{"formula": "Bi2HgF12", "sg": "P-1", "xc": "r2SCAN+rVV10", "Hg NQCC (absolute value) [MHz]": 92.3, "highest Hg NQR frequency [MHz]": 46.4}
{"formula": "Cs3K2OsO6", "sg": "C2/m, no. 12", "xc": "r²SCAN", "Os NQCC (absolute value) [MHz]": 489, "highest Os NQR frequency [MHz]": 268}